DFT results

formula	symmetry	system	functional	remark	result
TiN	Fm-3m	Ir migration by the vacancy mechanism, on N's site, paired with a vacancy of N	optB86b-vdW on r2SCAN geometries	not checked against measurements; activation energies built on it missed their lab check	migration barrier in all three dimensions 3.15 eV; maximum saddle-point energy of the dopant-moving jumps, with the lowest dopant–vacancy pair as zero 1.23 eV
Si-terminated HfSi(210) slab (bulk axes b < c < a) with adsorbed cyclic CH(SiCl3)CHCHCHCH	-	-	rev-vdW-DF2	this method missed its lab check	surface binding energy of the adsorbate, Eb (negative if bound) -1.16 eV; formation energy relative to HCl(g), SiH4(g), CH4(g) and H2(g) 2.28 eV
gas-phase silylation Ir(Me-amd)(CO)2 + Si2H6 → Ir(SiH3)(CO)2 + SiH3N(C(CH3)(NCH3))(CH3)	-	Me-amd: N,N'-dimethylacetamidinate	ωB97M-V//ωB97X-D3(BJ)	not checked against measurements	ΔHTS (298 K, singlet, step 1 of 2, vs. separated reactants) 37.9 kJ/mol
Pca2₁ HfO2 with 6.25% Gd on cation sites, compensated by vacancies on 1.56% of O sites	-	(111) film, 0% epitaxial strain, one Hf30Gd2O63 SQS supercell	LDA	not checked against measurements; 4f levels left out	calculated VBM–CBM gap (counting any defect levels) 3.36 eV
initially clean Si(100)-p(2×2) buckled-dimer surface with Cl at a coverage of 10.2 × 10¹⁴ cm⁻²	-	one impact of a neutral 25 eV Kr atom, normal-incidence trajectory, lateral offset 1.55 Å from Cl (0.7 Å below top) and 1.81 Å from Cl (1.9 Å below top), T = 0 K, depths from the top host atom (positive into the slab)	r2SCAN molecular dynamics	one trajectory, not a mean	slab KE at t = 1.3 fs 0.00 eV; slab KE at t = 9.8 fs 0.00 eV; slab KE at t = 18.4 fs 0.01 eV; slab KE at t = 27.2 fs 0.26 eV; slab KE at t = 34.7 fs 1.59 eV; slab KE at t = 36.7 fs 2.20 eV
subsurface interstitial B under the Rh(100) surface	-	1.7 B atoms/nm², most stable site 2.15 to 4.3 Å deep	rev-vdW-DF2	-	maximal displacement magnitude among host atoms 0.21 Å; energy penalty for host lattice deformation 0.81 eV
amorphous InZnO_x (In/Zn = 1/3)	-	Zn atom (bonded to 5 O; 3.67 Å from the defect) at interstitial H (charge -1; as H on metal; nearest metals Zn at 1.6 Å, Zn at 1.9 Å, In at 2.2 Å, Zn at 3.0 Å and Zn at 3.1 Å)	HSE06 on r2SCAN geometries	such values missed their lab check; a learned potential made the glass; usually not the lowest form at this charge	⁶⁷Zn NQCC (C_Q) 10.8 MHz
MgO	-	complex of a substitutional scandium impurity at the magnesium site and a magnesium vacancy defect, charge +1, spin 1, about C2v symmetry, nucleus: O with 6 Mg at 2.06 to 2.13 Å, 2.94 Å from the atom with the most spin, mean of 2 alike	HSE06	HSE06, which gave the structure, may spread the hole too far	smallest-magnitude principal value of the ¹⁷O hyperfine tensor 1.58 MHz; oxygen-17 hyperfine interaction tensor eigenvalue with the middle absolute value 1.66 MHz; principal component of A(¹⁷O) with the largest absolute value -5.67 MHz; core spin-polarisation contribution to A_iso(¹⁷O) 1.93 MHz
gas-phase dissociative electron attachment e⁻ + Ge(hmds)(OH) → Ge(OH) + hmds⁻	-	hmds: bis(trimethylsilyl)amido	PBE0-D3(BJ)//ωB97X-D3(BJ)	not checked against measurements	minimum energy thermochemically required for the reaction at 0 K 1.37 eV
the aqueous cleavage of the Si-H bond of Si(CH3)3-H (a cluster model of hydrogen-rich SiC or SiCO) by F⁻	-	3 further explicit waters, etchant at 1 mol/L, associative path	LC-ωPBE-D3(BJ)/SMD//B3LYP-D4	this method missed its lab check; the change with temperature is unreliable	lg(k/s⁻¹) per bond from Eyring theory at 80 °C and c(etchant) = 1 mol/L -5.7
HfO4Zr	No. 4	platinum interstitial, chemically ordered alloy	r2SCAN with HSE06 band edges	a lower state may be missing	zero-phonon line energy E_ZPL for capture of an electron by the defect with charge +1 3.07 eV; lattice relaxation energy for electron capture by the +1 charge state 1.61 eV; mean phonon energy of the q → q − 1 electron-capture transition with q = +1 48 meV; configuration-coordinate crossing-point barrier for electron capture by the +1 charge state 0.33 eV; FWHM at 300 K of the luminescence from electron capture by a centre of charge +1 0.77 eV
clean (10-10) facet of AlN	-	etch step SOCl2(g) → Cl (on 1 Al) + SOCl (on 1 Al and 1 N), with the surface's Al-N formed, and Al-N parted (SOCl2 breaking its S-Cl bond), 0.93 nm² supercell	r2SCAN+rVV10	not checked against measurements; a lower product lies off this path; crowded by its periodic images	ΔE_rxn from isolated reactants to product -4.97 eV
fluorinated rutile SnO2(110), with 4.7 terminal F and 4.7 bridging F per nm²	-	recoil ejection of O from the surface, O bonded to 3 Sn atoms of the slab and 2.02 Å lower than the highest atom, initial velocity along the outward normal, 1.29 nm² supercell, T = 0 K	HSE06 on r2SCAN geometries	not checked against measurements	vertical dissociation energy for removing a neutral oxygen atom at fixed geometry 6.95 eV
the gas-phase protolysis MoH2Cp2 + (CH3)3CNH2 → MoH((CH3)3CNH)Cp2 + H2	-	-	transition-state theory with Eckart tunneling on PBE0-D3(BJ)//ωB97X-D3(BJ)	the same calculation in ωB97M-V missed its lab check on rates	log₁₀[k∞(100 °C)/(cm³ molec⁻¹ s⁻¹)] -53.7; log₁₀[k∞(200 °C)/(cm³ molec⁻¹ s⁻¹)] -45.6; log₁₀[k∞(300 °C)/(cm³ molec⁻¹ s⁻¹)] -40.3; log₁₀[k∞(400 °C)/(cm³ molec⁻¹ s⁻¹)] -36.5
amorphous InZnO_x (In/Zn = 1/5)	-	O atom (bonded to 2 In and 2 Zn; 2.83 Å from the defect) at interstitial H (charge +1; as a hydroxyl; nearest metals Zn at 2.4 Å, Zn at 2.5 Å, Zn at 2.5 Å, Zn at 2.6 Å and Zn at 2.6 Å)	HSE06 on r2SCAN geometries	such values missed their lab check; a learned potential made the glass; includes a lasting rearrangement of the glass	¹⁷O NMR quadrupolar coupling parameter C_Q 3.94 MHz
amorphous In-Ga-Zn-O (In:Ga:Zn = 3:1:2)	-	In atom (bonded to 6 O; 3.69 Å from the defect) at interstitial H (charge -1; as H on metal; nearest metals In at 1.9 Å, In at 2.0 Å, Zn at 2.3 Å, Zn at 2.8 Å and In at 3.2 Å)	LAK on r2SCAN geometries	such values missed their lab check, which had only other elements; a learned potential made the glass; usually not the lowest form at this charge	¹¹⁵In quadrupolar coupling constant C_Q 336 MHz
GaAs(110) surface without adsorbates	-	reaction PH2C(CH3)3(g) → PHC(CH3)3* + H* (dissociative adsorption; PHC(CH3)3 goes to the As atom and H to the Ga atom) at two top atoms that face each other across a trough (bare Ga and bare As), surface cell area 1.35 nm²	RPBE//r2SCAN+rVV10	r2SCAN+rVV10 missed its lab check on barriers; a higher saddle may lie on the way	ΔE‡ (from the adsorbed state) 1.39 eV; ETS − E(separated reactants) 1.16 eV; barrier for the reverse reaction 0.45 eV
the gas-phase protolysis SiH(N(CH3)2)(OCH3)2 + CH3OH → Si(N(CH3)2)(OCH3)3 + H2	-	-	transition-state theory with Eckart tunneling on ωB97M-V//ωB97X-D3(BJ)	this method missed its lab check on rates	log₁₀[k∞(100 °C)/(cm³ molec⁻¹ s⁻¹)] -29.9; log₁₀[k∞(200 °C)/(cm³ molec⁻¹ s⁻¹)] -26.9; log₁₀[k∞(300 °C)/(cm³ molec⁻¹ s⁻¹)] -24.9; log₁₀[k∞(400 °C)/(cm³ molec⁻¹ s⁻¹)] -23.4
amorphous InGaZnO4	-	reaction In-O + H2S → In-SH + H-O of one molecule with one In-O bond, at one 2.13 Å bond picked as typical, with the attacked In bonded to 6 O, and the leaving O to 1 Ga and 2 In at angles of 98° and 136° to the bond, in the product	r2SCAN+rVV10	a learned potential made the glass; other bonds change too; the molecule falls apart with no barrier	atoms-in-molecules (AIM) charge on the In undergoing attack 1.83 e; net Bader charge on the departing O -1.30 e; partial charge (Bader) on the molecule's S -0.49 e; Bader charge q(H) of the transferred atom 0.61 e
HfF4(-111)	-	ligand transfer F* + HCl → Cl* + HF, which hands Cl to a top Hf atom (originally bonded to 6 F), 1.78 nm² cell	rev-vdW-DF2//r2SCAN+rVV10	r2SCAN+rVV10 missed its lab check on barriers; the barrier may be largely the molecule's release from another site	barrier height measured from the adsorbed state 0.35 eV; ETS − E_separated reactants 0.02 eV; transition-state energy relative to the adsorbed products 0.07 eV
reaction Ru(chd)(CO)3* → Ru(CO)3* + chd* on Al/Ru-terminated RuAl(110)	-	chd: 1,3-cyclohexadiene	harmonic transition-state theory on rev-vdW-DF2	this method missed its lab check on barriers; a lower path, on which other bonds change too, may exist; the barrier may be far too high, as the path may not begin at the reactant's lowest pose; DFT didn't follow the whole path	log10 of the forward rate coefficient in s⁻¹ at 200 °C -4.9; log10 of the forward rate coefficient in s⁻¹ at 300 °C -1.8; log10 of the forward rate coefficient in s⁻¹ at 400 °C 0.4; log10 of the backward rate constant in site⁻¹ s⁻¹ at 300 °C and unit coverages -6.8; base-10 logarithm of the reactive sticking coefficient at 300 °C 0.0
Al2Pt	No. 225	vacancy-mediated migration of cadmium, on the Al sublattice, in a pair with one Al vacancy	r2SCAN	not checked against measurements	solute–vacancy binding energy (positive = attractive) 0.17 eV
Ge4La3Rh4	No. 71	structure optimized with r2SCAN, axes chosen so that c > b > a	HSE06	-	resistivity–mean free path product for transport along a, constant-λ approximation 17.4 ×10⁻¹⁶ Ω m²; (ρ₀λ)_b, constant mean free path 21.4 ×10⁻¹⁶ Ω m²; product of bulk resistivity and electron mean free path for current along c, with constant mean free path 48.5 ×10⁻¹⁶ Ω m²; constant-mean-free-path ρλ (harmonic mean over the three principal axes) 24.0 ×10⁻¹⁶ Ω m²
amorphous GaZnO_x (Ga/Zn = 5/1)	-	H atom (neighbours Zn at 1.68 Å (which has 4 O), Ga at 1.73 Å (5 O); nearest O at 2.53 and 2.54 Å) at interstitial H (charge -1; as H on metal; nearest metals Zn at 1.7 Å, Ga at 1.7 Å, Zn at 2.8 Å, Ga at 3.1 Å and Ga at 3.1 Å)	LAK on r2SCAN geometries	such values missed their lab check, which had only other elements; a learned potential made the glass; usually not the lowest form at this charge; the sign means little, as η is near 1	electric quadrupole coupling constant C_Q of the ²H nucleus 0.047 MHz; electric-field-gradient (EFG) asymmetry η 0.91